Simulation summary

| compound | symmetry | case | theory | theoretical band-gap energy [eV] |
|---|---|---|---|---|
| Sn3SSe3Te2 | P3m1 | P3m1 order with 25% unlike pairs | r²SCAN+rVV10 | 0.00 |
| Mn1 Sb4 Se7 | C2/m, monoclinic | 120° magnetic spiral | LDA+U | 0.17 |
| Bi2 P1 Ti6 | P-62m, hexagonal | - | PBEsol+DMFT | 0.00 |
| Cu1 F2 Na1 Pb2 S2 | P-4m2, tetragonal | - | TM | 1.21 |